compound & theory & remark & Eth (thermochemical, 0 K) [eV] \\
\hline
the gas-phase ion-pair formation e⁻ + AlMe2(SMe) → AlMe2⁺ + SMe⁻ + e⁻ & PBE0-D3(BJ)//ωB97X-D3(BJ) & not checked against measurements & 8.31 \\